Calculated properties

HfNi2Sb (space group P6_3/mmc, no. 194) was studied in DFT (r2SCAN), where its EFG V_zz (Ni) equals -3.10 ×10²¹ V/m², its EFG asymmetry (Ni) equals 0.00, its absolute value of the nuclear quadrupole coupling constant of nickel equals 12.1 MHz, its highest-frequency Ni NQR line equals 6.07 MHz, its EFG V_zz (Hf) equals -5.13 ×10²¹ V/m² and its EFG asymmetry (Hf) equals 0.00. Within r²SCAN+rVV10, NpO5Se (space group P2_1/m, no. 11) is found to have an EFG V_zz (Se) of -37.5 ×10²¹ V/m² and an EFG asymmetry (Se) of 0.03. Cr4Mo5 (space group I4/mmm, no. 139) was studied in DFT (r2SCAN), where its EFG V_zz (Cr) equals -1.57 ×10²¹ V/m², its EFG asymmetry (Cr) equals 0.96, its absolute value of the nuclear quadrupole coupling constant of chromium equals 5.69 MHz and its highest-frequency Cr NQR line equals 3.25 MHz. RbKTlCl3 (space group P21/m) was studied in r²SCAN+rVV10, where its EFG V_zz (Rb) equals -1.13 ×10²¹ V/m², its EFG asymmetry (Rb) equals 0.99, its absolute value of the nuclear quadrupole coupling constant of rubidium equals 3.64 MHz, its highest-frequency Rb NQR line equals 2.09 MHz, its EFG V_zz (K) equals -1.24 ×10²¹ V/m² and its EFG asymmetry (K) equals 0.02. Within DFT (r2SCAN), Ru2NbTa6 (space group C2/m, no. 12) is found to have an EFG V_zz (Nb) of -1.54 ×10²¹ V/m², an EFG asymmetry (Nb) of 0.27, an absolute value of the nuclear quadrupole coupling constant of niobium of 11.9 MHz, a highest-frequency Nb NQR line of 1.98 MHz, an EFG V_zz (Ru) of 6.67 ×10²¹ V/m² and an EFG asymmetry (Ru) of 0.03. La2Rh2Al (space group C2/c) was studied in DFT (r2SCAN), where its EFG V_zz (Al) equals -1.69 ×10²¹ V/m², its EFG asymmetry (Al) equals 0.42, its absolute value of the nuclear quadrupole coupling constant of aluminum equals 5.97 MHz and its highest-frequency Al NQR line equals 1.74 MHz. Within DFT (r2SCAN), RuGdC2 (space group Cmcm, no. 63) is found to have an EFG V_zz (Gd) of -14.5 ×10²¹ V/m², an EFG asymmetry (Gd) of 0.89, an absolute value of the nuclear quadrupole coupling constant of gadolinium of 447 MHz, a highest-frequency Gd NQR line of 251 MHz, an EFG V_zz (Ru) of 8.62 ×10²¹ V/m² and an EFG asymmetry (Ru) of 0.82. Within DFT (r2SCAN), La3Cu9Ga2 (space group Immm) is found to have an EFG V_zz (Ga) of 5.35 ×10²¹ V/m², an EFG asymmetry (Ga) of 0.68, an absolute value of the nuclear quadrupole coupling constant of gallium of 22.1 MHz and a highest-frequency Ga NQR line of 11.9 MHz.